rVV10 gives orthorhombic CuNCO (space group Cmcm) a lowest optical-branch frequency at the BZ center (negative for an imaginary mode) of -71.87 1/cm. SOGGA11 gives monoclinic ZnN4H8Cl2 (space group C2/m) (remark: doubtful: it relaxed to a cell whose proportions differ from the given one's by over 8%) a ΔE_f of -0.2 eV per atom. LDA gives cubic Pt7Co (space group Fm-3m) (remark: doubtful) an electronic DOS in a window of about ±0.2 eV centered on the Fermi energy of 1.439 states/eV per atom. r2SCAN predicts that ZrMo2Se4Te2 (space group Cm) (+1.5% biaxial strain in the (010) plane) has an electronic DOS in a window of about ±0.2 eV centered on the Fermi energy of 0.431 states/eV per atom. HSE06 predicts that tetragonal SnRb2H5F (space group I4mm) has a calculated smallest valence-to-conduction band gap at the same k-point of 3.202 eV and a median of the energy distribution of optical transitions of 8.954 eV. PET-OMAD-S (machine-learned potential) gives trigonal Nb2Zr2CN (space group P3m1) a compression modulus of 163 GPa. HSE06 gives Sc4GeAsTe2 (space group P2/m) a θ_D from the mean sound velocity of 360.1 K. r2SCAN predicts that cubic La2CaO4 (space group Fd-3m) has a compression modulus of 96 GPa. PBEsol gives orthorhombic AgNiIr2Co2 (space group Amm2) (120° magnetic spiral) a net spin moment of 0.0 μB per atom. GW (G0W0 from r2SCAN) predicts that monoclinic InAgOS (space group P21/c) has a calculated smallest valence-to-conduction band gap at the same k-point of 1.256 eV and a median of the energy distribution of optical transitions of 5.787 eV. EAM (force field) predicts that hexagonal NiPdCo4 (space group P-6m2) has a volume of 12 Å³/atom. PET-OMAD-S (machine-learned potential) predicts that triclinic AlPdCl6 (space group P-1) (remark: without LO-TO splitting) has a maximum zone-center phonon frequency (no LO-TO splitting) of 381 1/cm. LDA predicts that orthorhombic Zn3Hg2MgTe6 (space group Pmm2) has an electron effective mass of 0.04 m0. HSE06 predicts that trigonal SnY3Mg2 (space group P-3m1) has an electronic DOS in a window of about ±0.2 eV centered on the Fermi energy of 0.442 states/eV per atom. HSE06 gives triclinic Ga2Zn3CdAg2S8 (space group P1) (-1.5% [010] uniaxial strain) a calculated band gap of 2.7 eV. B1WC predicts that monoclinic C6H14Cl4CoSb2 (space group P21/c) has a net spin moment of 0.1 μB per atom.